DFT results

| Compound | Symmetry | Case | Functional | Calculated Eg^dir [eV] |
|---|---|---|---|---|
| Ca3HfTiO7 | I4mm, no. 107 | P = 16 GPa | r2SCAN | 2.715 |